DFT results

- SrPt$_{3}$In$_{3}$ in Pmmn: r²SCAN states at Fermi level with spin-orbit coupling 0.46 per eV per atom
- Mg2IrZn2 in C2/c: r²SCAN states at Fermi level with spin-orbit coupling 0.41 per eV per atom, cohesive energy with spin-orbit coupling 2.83 eV/atom
- Th$_{2}$Al$_{2}$C$_{3}$ in Pnnm: r²SCAN states at Fermi level with spin-orbit coupling 0.06 per eV per atom
- Y$_{2}$Ru$_{2}$Sn$_{2}$C in C2/m: r²SCAN states at Fermi level with spin-orbit coupling 0.52 per eV per atom
- Sr2CaUAs4 in P2/m: r²SCAN+rVV10 states at Fermi level with spin-orbit coupling 0.26 per eV per atom
- Ce4US5 in I4/m, No. 87: r²SCAN states at Fermi level with spin-orbit coupling 0.86 per eV per atom
- La$_{2}$PdAu$_{3}$Zn$_{4}$ in P-4m2: r²SCAN states at Fermi level with spin-orbit coupling 0.63 per eV per atom
- Hf$_{4}$ZrFe$_{5}$ in P4/mmm: r²SCAN states at Fermi level with spin-orbit coupling 0.34 per eV per atom, cohesive energy with spin-orbit coupling 5.39 eV/atom
- SrIr$_{3}$Ga$_{2}$ in P6/mmm: r²SCAN states at Fermi level with spin-orbit coupling 0.69 per eV per atom
- Y$_{2}$NiIr$_{3}$Si$_{4}$ in P-4m2: r²SCAN states at Fermi level with spin-orbit coupling 0.49 per eV per atom, cohesive energy with spin-orbit coupling 6.08 eV/atom
- HfTiCoCu in F-43m: r²SCAN states at Fermi level with spin-orbit coupling 0.48 per eV per atom, cohesive energy with spin-orbit coupling 5.02 eV/atom
- KAgHgBr5 in C2/c: r²SCAN+rVV10 states at Fermi level with spin-orbit coupling 0.23 per eV per atom
- CaHfIr in P4/nmm: r²SCAN states at Fermi level with spin-orbit coupling 1.27 per eV per atom, cohesive energy with spin-orbit coupling 5.50 eV/atom
- Pd$_{15}$Sn$_{4}$Sb in P4/mmm: r²SCAN states at Fermi level with spin-orbit coupling 0.18 per eV per atom
- Ba$_{4}$Os$_{6}$O$_{18}$Cl in I23: r²SCAN states at Fermi level with spin-orbit coupling 0.17 per eV per atom
- Sr$_{3}$Pt$_{2}$P$_{3}$ in Cmcm: r²SCAN states at Fermi level with spin-orbit coupling 0.29 per eV per atom
- Ti$_{2}$Ta in P6/mmm: r²SCAN states at Fermi level with spin-orbit coupling 0.79 per eV per atom, cohesive energy with spin-orbit coupling 5.56 eV/atom
- Ta$_{4}$Ir in I4/m: r²SCAN states at Fermi level with spin-orbit coupling 0.52 per eV per atom, cohesive energy with spin-orbit coupling 7.64 eV/atom
- Y6CuSb2 in P-62m: r²SCAN+rVV10 states at Fermi level with spin-orbit coupling 0.64 per eV per atom
- Y6Te3Se2S in C2/m: r²SCAN+rVV10 states at Fermi level with spin-orbit coupling 0.30 per eV per atom
- Co$_{4}$PdPt$_{4}$ in I4/mmm: r²SCAN states at Fermi level with spin-orbit coupling 0.75 per eV per atom
- Zr$_{2}$Pd$_{5}$Pt$_{5}$ in C2/m: r²SCAN states at Fermi level with spin-orbit coupling 0.61 per eV per atom
- Sr$_{3}$Pt$_{3}$Ga$_{8}$ in C2/m: r²SCAN states at Fermi level with spin-orbit coupling 0.31 per eV per atom
- Nb$_{2}$CoPt$_{5}$ in Amm2: r²SCAN states at Fermi level with spin-orbit coupling 0.39 per eV per atom, cohesive energy with spin-orbit coupling 5.99 eV/atom